Computed values

Formula, Space group, Case, Functional, Remark, E_surf [J m⁻²]
Cu2Se3Si, #9, (101) slab, r2SCAN+D4, may be polar, 0.56
Mn4Co5Ga intermetallic, #123, (102) slab, r²SCAN, -, 2.18
KZnSb, P63/mmc, (0001) surface, r²SCAN, may be polar, 0.68
SrPdSnSb, Cmcm, (111) surface, r2SCAN+rVV10, perhaps lowered by a distortion, 0.77
LaSSe, #14, (100) slab, r2SCAN+rVV10, -, 0.78
Y3Pd2In3 intermetallic, #189, (11-20) slab, r²SCAN, -, 1.18
Rh2FeAl, Fm-3m, (211) surface, r²SCAN, -, 2.33
YRh3 intermetallic, #194, (11-20) slab, r²SCAN, -, 2.03
BCTi2, #63, (101) slab, r²SCAN, -, 2.24
Ti5N2 (titanium nitride), #15, (21-1) slab, r²SCAN, -, 2.40
Ti4Co3, R-3, (02-21) surface, r²SCAN, -, 2.24
Al8SbP7, F-43m, (331) surface, r²SCAN, may be polar, 1.17
As3Be2PSi2, #5, (001) slab, r²SCAN, -, 1.09
Sr4Zr3O10, Fmm2, (111) surface, r²SCAN, -, 1.13
SrZrN2 (strontium zirconium nitride), #129, (001) slab, r2SCAN+rVV10, -, 1.07
Li2BeI4 (lithium beryllium iodide), #62, (100) slab, r2SCAN+rVV10, -, 0.17
La2W2O9, P-1, (10-1) surface, r²SCAN, -, 0.63
CaCu6In6 intermetallic, #71, (100) slab, r²SCAN, -, 0.93
HfSnO4, P2/c, (11-1) surface, r²SCAN, -, 1.47
NaCl-type tin arsenide, -, (100) slab, r²SCAN, -, 0.38
B20 GeRu, -, (201) slab, r2SCAN+rVV10, -, 2.20
Fe6Co intermetallic, #166, (01-15) slab, r²SCAN, -, 2.63
Ti2GaSi3 (titanium gallium silicide), #38, (111) slab, r²SCAN, -, 1.76
Cu2HgS3SeSn, #8, (110) slab, r²SCAN, -, 0.40
Al2CaN4Si, #121, (110) slab, r²SCAN, -, 1.92
Y7Cu2Te2 (yttrium copper telluride), #44, (001) slab, r2SCAN+rVV10, -, 1.04
tricalcium uranate, #14, (001) slab, r²SCAN, -, 1.06
antiperovskite potassium auride oxide, -, (110) slab, r²SCAN, -, 0.32
Li2Ta4O11 (lithium tantalum oxide), #167, (10-17) slab, r²SCAN, -, 1.16
Pt2Sn intermetallic, #139, (001) slab, r²SCAN, -, 1.16
AsBBa3O3, #194, (10-13) slab, r²SCAN, may be polar, 0.71
Sc2AlSi2, P4/mbm, (310) surface, r²SCAN, -, 1.34